formula & case & functional & result \\
\hline
4H-silicon carbide & beryllium substituting for silicon next to beryllium substituting for silicon, 4H polytype, charge -1, spin 1/2, on the hexagonal site of Si and the hexagonal site of Si, about C1 symmetry, nucleus: C with 4 Si at 1.88 to 1.93 Å, 2.96 Å from the atom with the most spin & DFT-HSE06 & isotropic ¹³C hyperfine coupling a 12.8 MHz; axial ¹³C hyperfine coupling b (A∥ = a + 2b) 7.09 MHz; net spin on the atom (in its Voronoi cell) 0.064 electrons; net s spin on the atom (in its PAW sphere) 0.003 electrons; net p spin on the atom (in its PAW sphere) 0.039 electrons \\
cubic diamond (carbon) & substitutional beryllium, charge +1, spin 3/2, about Td symmetry, nucleus: C with 4 C at 1.54 Å, 4.36 Å from the atom with the most spin, mean of 12 alike & PBEsol on HSE06 geometries & isotropic ¹³C hyperfine coupling a -0.85 MHz; axial ¹³C hyperfine coupling b (A∥ = a + 2b) 0.22 MHz; net spin on the atom (in its Voronoi cell) 0.004 electrons \\